Computed values

Within DFT-HSE06, AlSbO3 (R3m, no. 160) is found to have a volume of 11.4 Å³ per atom.
Within r2SCAN+rVV10, Zr3S4Te2 (P3m1) is found to have a density of 4.762 g/cm³, a mean distance to the nearest neighbour of 2.640 Å, a lattice constant a of 3.766 Å, a lattice constant c of 18.65 Å and a mean distance from the Zr site to its 6 nearest neighbours of 2.680 Å.
Cs2PtCl2Br2 (Pmm2) was studied in DD-r2SCANH, where its calculated band gap equals 5.39 eV.
CoSi (Immm) was studied in DFT-PBEsol, where its density of states within about 0.2 eV of the Fermi level equals 0.567 states/eV per atom and its mean Fermi velocity equals 2.872 10⁵ m/s.
Within BEEF-vdW, AuAgCl6 (R-3, no. 148) is found to have a volume of 26.1 Å³ per atom.
Within optB88-vdW, double perovskite Sr2AlTaO6 (+2% equibiaxial strain in (110)) is found to have a calculated smallest direct gap of 3.518 eV.
ordered GeS0.2Se0.4Te0.4 (R3m, no. 160) was studied in DFT-HSE06, where its calculated band gap equals 0.66 eV.
Cd2Sn2As2BiSb (C2, no. 5) (uniaxial strain ∥ [100]: +2.4%) was studied in DFT-r2SCAN (remark: without LO-TO splitting), where its top optical phonon equals 199 cm⁻¹.
Within DFT-PBEsol, Cd3Sn3Se2Te4 (C2/m, no. 12) is found to have an elastic Debye temperature of 189.7 K.
L21 YAu2In was studied in WC (remark: without LO-TO splitting), where its top optical phonon equals 156 cm⁻¹.
Within DFT-HSE06, FrTl2NbSe4 (I-42m, no. 121) is found to have a calculated band gap of 2.90 eV.
Ca3As2 (P-3m1, no. 164) was studied in DFT-r2SCAN (remark: doubtful: it relaxed to a cell whose proportions differ from the given one's by over 8%), where its energy of formation equals -1.35 eV per atom.
CoAu5 (Cmmm, no. 65) was studied in vdW-DF-cx (remark: not the ground state), where its net moment equals 0.30 μB per atom.
Within HISS, PdAg3Zn4 (P4/mmm, no. 123) is found to have a lowest optical phonon at the zone centre (negative if imaginary) of 63.12 cm⁻¹.
B19 VPt (uniaxial strain ∥ [010]: -1.6%) was studied in MACE-MPA-0 (machine-learned potential), where its energy relative to the unstrained cell equals 4.433 meV/atom and its uniaxial stress, positive in tension equals -6.385 GPa.
Nb4B2SnSe (P-6m2, no. 187) (using the Nb4B2SnS cell parameters) was studied in SOGGA, where its density of states within about 0.2 eV of the Fermi level equals 0.380 states/eV per atom.